DFT results

Task: estimate the harmonic transition-state theory on r2SCAN+rVV10//rev-vdW-DF2 result for dissociation of adsorbed CH₃OH into CH₃O* and H* on Al-terminated Al₃Ti(110) (remark: the same calculation in rev-vdW-DF2 missed its lab check on barriers).
Answer: base-10 logarithm of the forward reaction rate constant in s⁻¹ at 200 °C 8.2, base-10 logarithm of the forward reaction rate constant in s⁻¹ at 300 °C 9.1, base-10 logarithm of the forward reaction rate constant in s⁻¹ at 400 °C 9.6, log10 of the reverse rate coefficient in s⁻¹ per surface site at 300 °C, for unit coverages of the reacting species 0.6 and log10 of the reactive sticking coefficient at 300 °C -0.7

Task: estimate the harmonic transition-state theory on optB88-vdW//rev-vdW-DF2 result for CH₃CH(CH₂)OH(ads) → CH₃C(CH₂)OH(ads) + H(ads) on the Ru(0001) surface (remark: the same calculation in rev-vdW-DF2 missed its lab check on barriers).
Answer: base-10 logarithm of the forward reaction rate constant in s⁻¹ at 200 °C 8.5, base-10 logarithm of the forward reaction rate constant in s⁻¹ at 300 °C 9.3, base-10 logarithm of the forward reaction rate constant in s⁻¹ at 400 °C 9.8 and log10 of the reverse rate coefficient in s⁻¹ per surface site at 300 °C, for unit coverages of the reacting species 5.5

Task: estimate the harmonic transition-state theory on optB88-vdW//rev-vdW-DF2 result for SiH₂N(CH₃)₂* → N(CH₃)₂* + SiH₂* on the Si-terminated (10-11) surface of hexagonal MoSi₂ (remark: the same calculation in rev-vdW-DF2 missed its lab check on barriers; the surface itself rearranges; further bonds break past the saddle).
Answer: base-10 logarithm of the forward reaction rate constant in s⁻¹ at 200 °C 9.6, base-10 logarithm of the forward reaction rate constant in s⁻¹ at 300 °C 10.2 and base-10 logarithm of the forward reaction rate constant in s⁻¹ at 400 °C 10.6

Task: estimate the harmonic transition-state theory on rev-vdW-DF2 result for dissociation of adsorbed SiBrCH₃ into SiCH₃* and Br* on Si-terminated TaSi₂(10-12) (remark: this method missed its lab check on barriers).
Answer: base-10 logarithm of the forward reaction rate constant in s⁻¹ at 200 °C 11.4, base-10 logarithm of the forward reaction rate constant in s⁻¹ at 300 °C 11.6, base-10 logarithm of the forward reaction rate constant in s⁻¹ at 400 °C 11.8 and log10 of the reverse rate coefficient in s⁻¹ per surface site at 300 °C, for unit coverages of the reacting species 4.6

Q: What does harmonic transition-state theory on r2SCAN+rVV10//rev-vdW-DF2 give for the surface reaction Ti(NH₃)Cl₃_ads → TiCl₃_ads + NH₃_ads at the N/Ti-terminated (100) surface of TiN (remark: the same calculation in rev-vdW-DF2 missed its lab check on barriers)?
A: The base-10 logarithm of the forward reaction rate constant in s⁻¹ at 200 °C is 6.7, the base-10 logarithm of the forward reaction rate constant in s⁻¹ at 300 °C is 8.0 and the base-10 logarithm of the forward reaction rate constant in s⁻¹ at 400 °C is 9.0.

Q: What does harmonic transition-state theory on optB88-vdW//rev-vdW-DF2 give for the reaction CH2C(O)CHC(C)O* + O* → CH2C(O)CC(C)O* + OH* on Mo(321) (remark: the same calculation in rev-vdW-DF2 missed its lab check on barriers)?
A: The log10 of the site-normalized forward rate constant in s⁻¹ at unit coverages, 200 °C is -3.7, the log10 of the site-normalized forward rate constant in s⁻¹ at unit coverages, 300 °C is -0.7, the log10 of the site-normalized forward rate constant in s⁻¹ at unit coverages, 400 °C is 1.4 and the log10 of the reverse rate coefficient in s⁻¹ per surface site at 300 °C, for unit coverages of the reacting species is 6.6.

Q: What does harmonic transition-state theory on rev-vdW-DF2 give for the surface reaction C₂H₅* → C₂H₄* + H* on the Si-terminated MnP-type RhSi(011) surface (axes b < a < c) (remark: this method missed its lab check on barriers)?
A: The base-10 logarithm of the forward reaction rate constant in s⁻¹ at 200 °C is 0.2, the base-10 logarithm of the forward reaction rate constant in s⁻¹ at 300 °C is 2.4, the base-10 logarithm of the forward reaction rate constant in s⁻¹ at 400 °C is 3.9 and the log10 of the reverse rate coefficient in s⁻¹ per surface site at 300 °C, for unit coverages of the reacting species is 7.7.

Task: estimate the harmonic transition-state theory on optB88-vdW//rev-vdW-DF2 result for the step in which adsorbed Rh(CH₂CHCH₂)(CO)₂ and adsorbed O react to give adsorbed Rh(CH₂CHCH₂)(CO) and adsorbed CO₂ on Rh(211) (remark: the same calculation in rev-vdW-DF2 missed its lab check on barriers; the saddle is only one stage's, and another may be higher; DFT didn't follow the whole path).
Answer: log10 of the site-normalized forward rate constant in s⁻¹ at unit coverages, 200 °C -2.8, log10 of the site-normalized forward rate constant in s⁻¹ at unit coverages, 300 °C -0.1, log10 of the site-normalized forward rate constant in s⁻¹ at unit coverages, 400 °C 1.9 and log10 of the reverse rate coefficient in s⁻¹ per surface site at 300 °C, for unit coverages of the reacting species 3.7

Q: What does harmonic transition-state theory on r2SCAN+rVV10//rev-vdW-DF2 give for dissociation of adsorbed Ir(CH₂CHCH₂) into Ir* and CH₂CHCH₂* on Ir(211) (remark: the same calculation in rev-vdW-DF2 missed its lab check on barriers)?
A: The base-10 logarithm of the forward reaction rate constant in s⁻¹ at 200 °C is 1.0, the base-10 logarithm of the forward reaction rate constant in s⁻¹ at 300 °C is 3.1, the base-10 logarithm of the forward reaction rate constant in s⁻¹ at 400 °C is 4.5 and the log10 of the reverse rate coefficient in s⁻¹ per surface site at 300 °C, for unit coverages of the reacting species is 0.8.

Q: What does harmonic transition-state theory on optB88-vdW//rev-vdW-DF2 give for the step in which adsorbed N₂H₄ and adsorbed O react to give adsorbed NH₂NH and adsorbed OH on W(110) (remark: the same calculation in rev-vdW-DF2 missed its lab check on barriers; the barrier may be too low, as DFT didn't follow the whole path)?
A: The log10 of the site-normalized forward rate constant in s⁻¹ at unit coverages, 200 °C is 7.5, the log10 of the site-normalized forward rate constant in s⁻¹ at unit coverages, 300 °C is 8.4, the log10 of the site-normalized forward rate constant in s⁻¹ at unit coverages, 400 °C is 9.0 and the log10 of the reverse rate coefficient in s⁻¹ per surface site at 300 °C, for unit coverages of the reacting species is 8.1.

Q: What does harmonic transition-state theory on rev-vdW-DF2 give for CHNH(ads) → HCN(ads) + H(ads) on the Co(0001) surface (remark: this method missed its lab check on barriers)?
A: The base-10 logarithm of the forward reaction rate constant in s⁻¹ at 200 °C is 3.1, the base-10 logarithm of the forward reaction rate constant in s⁻¹ at 300 °C is 4.9, the base-10 logarithm of the forward reaction rate constant in s⁻¹ at 400 °C is 6.2 and the log10 of the reverse rate coefficient in s⁻¹ per surface site at 300 °C, for unit coverages of the reacting species is 0.8.

Task: estimate the harmonic transition-state theory on r2SCAN+rVV10//rev-vdW-DF2 result for AlH₃Cl(ads) → AlH₃(ads) + Cl(ads) on the Cu(111) surface (remark: the same calculation in rev-vdW-DF2 missed its lab check on barriers).
Answer: base-10 logarithm of the forward reaction rate constant in s⁻¹ at 200 °C 7.1, base-10 logarithm of the forward reaction rate constant in s⁻¹ at 300 °C 8.1, base-10 logarithm of the forward reaction rate constant in s⁻¹ at 400 °C 8.9 and log10 of the reverse rate coefficient in s⁻¹ per surface site at 300 °C, for unit coverages of the reacting species 11.1

Task: estimate the harmonic transition-state theory on r2SCAN+rVV10//rev-vdW-DF2 result for the surface reaction cyclo[CH(SiH)CHCHCHCH]* → cyclo[CH(Si)CHCHCHCH]* + H* on a δ-Ni₂Si(100) surface terminated by Ni (axes chosen so that b < a < c) (remark: the same calculation in rev-vdW-DF2 missed its lab check on barriers).
Answer: base-10 logarithm of the forward reaction rate constant in s⁻¹ at 200 °C 12.8, base-10 logarithm of the forward reaction rate constant in s⁻¹ at 300 °C 12.9, base-10 logarithm of the forward reaction rate constant in s⁻¹ at 400 °C 13.0 and log10 of the reverse rate coefficient in s⁻¹ per surface site at 300 °C, for unit coverages of the reacting species 11.0

Q: What does harmonic transition-state theory on optB88-vdW//rev-vdW-DF2 give for the surface reaction Al(CH₂CHCH₂)(C₂H₅)_ads → Al(C₂H₅)_ads + CH₂CHCH₂_ads at the Al/Rh-terminated (110) surface of RhAl (remark: the same calculation in rev-vdW-DF2 missed its lab check on barriers; a bond is so stretched that an adsorbate may be little more than its pieces)?
A: The base-10 logarithm of the forward reaction rate constant in s⁻¹ at 200 °C is 11.0, the base-10 logarithm of the forward reaction rate constant in s⁻¹ at 300 °C is 11.3 and the base-10 logarithm of the forward reaction rate constant in s⁻¹ at 400 °C is 11.5.

Task: estimate the harmonic transition-state theory on RPBE//rev-vdW-DF2 result for the reaction SiI2N(C(CH3)(NCH3))(CH3)* → Me-amd* + SiI2* on Si-terminated IrSi(011) (axes b < a < c) (Me-amd: N,N'-dimethylacetamidinate).
Answer: base-10 logarithm of the forward reaction rate constant in s⁻¹ at 200 °C 4.1, base-10 logarithm of the forward reaction rate constant in s⁻¹ at 300 °C 5.5, base-10 logarithm of the forward reaction rate constant in s⁻¹ at 400 °C 6.4 and log10 of the reverse rate coefficient in s⁻¹ per surface site at 300 °C, for unit coverages of the reacting species -0.7

Task: estimate the harmonic transition-state theory on optB88-vdW//rev-vdW-DF2 result for AlHCl₂(ads) → AlCl₂(ads) + H(ads) on Al₃Sc(111) with mixed Al/Sc termination (remark: the same calculation in rev-vdW-DF2 missed its lab check on barriers).
Answer: base-10 logarithm of the forward reaction rate constant in s⁻¹ at 200 °C 12.3, base-10 logarithm of the forward reaction rate constant in s⁻¹ at 300 °C 12.4, base-10 logarithm of the forward reaction rate constant in s⁻¹ at 400 °C 12.4, log10 of the reverse rate coefficient in s⁻¹ per surface site at 300 °C, for unit coverages of the reacting species 9.3 and log10 of the reactive sticking coefficient at 300 °C 0.0